DFT results

| compound | space group | system | functional | result | lab value |
|---|---|---|---|---|---|
| Zr4C3N | #166 | biaxial ε∥ = -2.25%, (0001) plane | vdW-DF2 | electronic density of states near the Fermi level (within about 0.2 eV) 0.185 states/eV per atom; energy difference ΔE with respect to the unstrained lattice 20.36 meV atom⁻¹; average in-plane stress (tensile positive) -10.95 GPa | - |
| aluminium (Al) | - | - | DFT (PBEsol) | electronic density of states near the Fermi level (within about 0.2 eV) 0.391 states/eV per atom; Fermi velocity averaged over the Fermi surface 14.86 10⁵ m/s; Hill shear modulus 34.46 GPa; E_VRH 90.79 GPa; c11 121.7 GPa; c12 63.44 GPa | shear modulus = 25 GPa (fcc, 298 K), Young's modulus = 70.3 GPa (293 K), C11 = 105.6 GPa (single crystal, 298 K), C12 = 61.9 GPa |
| GaBAsSb | R3m | - | rev-vdW-DF2 | electronic density of states near the Fermi level (within about 0.2 eV) 0.371 states/eV per atom; Fermi velocity averaged over the Fermi surface 8.630 10⁵ m/s | - |
| NbW3 | #123 | +1.5% [100]/[001] shear strain | DFT (PBE) | electronic density of states near the Fermi level (within about 0.2 eV) 0.380 states/eV per atom; Fermi velocity averaged over the Fermi surface 8.030 10⁵ m/s | - |